Simulation summary

According to LDA on r2SCAN+rVV10 geometries, a polar Pca2_1 Hf₀.₅Zr₀.₅O₂(111) slab between the (0001) faces of two ruthenium electrodes shorted together (6 cation planes thick, ordered alloy, hcp Ru strained to fit the film, abrupt single-domain model, polarization counted from cubic fluorite, with W in place of the metal of the electrode's first plane at its top interface, at the bottom electrode) (remark: the same calculation in r2SCAN+rVV10 missed its lab check; includes any change in the interface's bonding) has a Φn(P away from electrode) − Φn(P toward electrode) of -0.26 eV.
At the r2SCAN + T-matrix and Boltzmann transport level, a substitutional hydrogen impurity at the oxygen site in monoclinic ZrO₂ (threefold-coordinated O site, -1 charge state, free-carrier scattering neglected, defect concentration 1×10²⁰ cm⁻³, directionally averaged) (remark: this method missed its lab check on dopants that give free carriers; the defect's scattering is probably a little low; the change in the bonds probably reaches beyond the atoms calculated; the host's anharmonic force constants fit less well than usual; sensitive to a small gap between the defect's levels) shows a lattice thermal conductivity κL at 200 K of 13.5 W/m·K, a lattice thermal conductivity κL at 400 K of 7.13 W/m·K and a lattice thermal conductivity κL at 600 K of 5.09 W/m·K.
At the DFT (r2SCAN) level, dissolved Re in Nb₄N₃ (space group I4/mmm, tetragonal) (chemical-potential range limited by precipitation of the pure elements or by vacancies forming spontaneously, without other compounds as competing phases) (remark: this method missed its lab check) shows an equilibrium activation energy Q for diffusion via Nb vacancies in the Nb-rich limit, measured from its lowest-energy site of 5.18 eV and an equilibrium Ea for Nb-vacancy-assisted diffusion from the ground-state site, N-rich of 3.55 eV.
At the DFT (r2SCAN) level, an O atom (bonded to 3 Ga; 3.84 Å from the defect) at interstitial H (charge +1; as a hydroxyl; nearest metals Ga at 2.3 Å, Zn at 2.4 Å, Zn at 2.8 Å, Ga at 3.0 Å and Ga at 3.3 Å) in amorphous Ga-Zn oxide (Ga:Zn = 5:1) (remark: not checked against measurements; a learned potential made the glass; without the cell's charged background, about 0.2 eV higher per unit of positive charge; with the core hole its sign may differ) shows an initial-state O 1s core-level binding energy shift relative to the O average in the defect-free film of 0.14 eV and a ΔEB(O 1s, initial state) with respect to the same site in the defect-free cell of 0.26 eV.
According to PBE0-D3(BJ), the gas-phase reaction Al(Me-amd)(C2H5)2 → AlH(Me-amd)(C2H5) + C2H4 (Me-amd: N,N'-dimethylacetamidinate) (remark: the same calculation in ωB97M-V missed its lab check on main-group barriers) has a ΔS‡(298 K, 1 bar), single step of -9 J/(mol K).
At the rev-vdW-DF2 level, the surface reaction NiCl₂(ads) → NiCl(ads) + Cl(ads) on Al/Ni-terminated NiAl(110) initially covered with CH₃ at 7.5 per nm² (lateral cell area: 0.94 nm²) (remark: this method missed its lab check on clean surfaces' barriers; the layer rearranges into a lower form than its reference; an adsorbed state may be short-lived; the layer has a lower arrangement that the search missed; the saddle has no imaginary mode on a rigid slab; the layer rearranges into a higher form than its reference, and a lower one may exist; the barrier may be too low, as DFT didn't follow the whole path) shows an Ea,rev (from separately adsorbed products) of 1.51 eV.
According to r2SCAN ΔSCF on r2SCAN+rVV10 geometries, an N atom (in a molecule with no bond to the surface; bonded to 2 C and Zr; accepting an H bond from N; one of 3 alike) of intact adsorbed ZrCp(NMe2)3 on β-Si3N4(0001) with 6.0 NH2 and 6.0 NH per nm² (coverage 0.67 per nm²) (remark: not checked against measurements) has a N 1s chemical shift relative to N bonded to 2 C and Zr in gaseous cyclopentadienyltris(dimethylamido)zirconium, averaged over 3 such atoms of -0.55 eV, an initial-state part of the N 1s shift (relative to N bonded to 2 C and Zr in gaseous ZrCp(NMe2)3, a mean over 3 such atoms) of 0.26 eV and a final-state (screening) part of the N 1s shift (relative to N bonded to 2 C and Zr in gaseous ZrCp(NMe2)3, a mean over 3 such atoms) of -0.81 eV.
At the DFT-PBEsol level, the band of the S-H stretch of weakly hydrogen-bonded SH2 bonded to Zn (the higher in wavenumber of 2 such; one mode per cell) at the reacting site before the step S-H* + HfCl4 → S-HfCl3* + HCl on cubic (zinc-blende) ZnS(110) with H₂S adsorbed two-thirds molecularly and one-third dissociatively as SH and H, at one molecule per surface Zn site (A_cell = 1.2 nm²) (remark: not checked against measurements; rough, from few k-points) shows a per-cell infrared absorption intensity summed over x and y in the surface plane of 940 km/mol.